Compound  Symmetry  Case  Theory  Remark  Result
NbNiSi  F$\bar{4}$3m  -1.5% biaxial strain in the (111) plane  PBE  -  density of states within about 0.2 eV of the Fermi energy 0.943 states/eV per atom; Fermi velocity averaged over the Fermi surface 3.092 10⁵ m/s; energy relative to the unstrained structure 6.166 meV atom⁻¹; avg. in-plane stress (+ = tension) -4.320 GPa
HgZnGaSb$_{2}$  P2/m  on the lattice of HgZnGaBi2  PBE  -  density of states within about 0.2 eV of the Fermi energy 0.470 states/eV per atom
Sr2RuHfO6  I4/m, #87  -  PBE  -  density of states within about 0.2 eV of the Fermi energy 0.282 states/eV per atom; spin polarisation of the electronic states near the Fermi level -98.77 %; maximum atom-resolved spin moment 1.401 Bohr magnetons
NbW$_{2}$Mo  Pm  -  PBEsol  -  density of states within about 0.2 eV of the Fermi energy 0.425 states/eV per atom; Fermi velocity averaged over the Fermi surface 7.523 10⁵ m/s
rock-salt ScAs  Fm-3m  +2% biaxial strain in the (001) plane  PBE  -  density of states within about 0.2 eV of the Fermi energy 0.136 states/eV per atom; energy relative to the unstrained structure 9.934 meV atom⁻¹; avg. in-plane stress (+ = tension) 3.740 GPa
CaBiI  Fmmm  at 6 GPa  PBE  doubtful  density of states within about 0.2 eV of the Fermi energy 0.188 states/eV per atom
GaAl  C2/m  +1% biaxial strain in the (001) plane  r²SCAN  doubtful: the k-mesh, or the interpolation on it, may be too coarse  density of states within about 0.2 eV of the Fermi energy 0.356 states/eV per atom
W$_{3}$Mo$_{2}$  Fmmm  -  WC  -  density of states within about 0.2 eV of the Fermi energy 0.545 states/eV per atom